Calculated properties

| compound | system | theory | spin density integrated over the atom's Voronoi cell [electrons] |
|---|---|---|---|
| 4H-SiC | Mg_Si–As_Si center, 4H polytype, charge +1, spin 1, on the hexagonal site of Si and the quasi-cubic site of Si, about Cs symmetry, nucleus: Si with 4 C at 1.85 to 1.89 Å, 3.77 Å from the atom with the most spin, mean of 2 alike | r²SCAN on HSE06 geometries | 0.004 |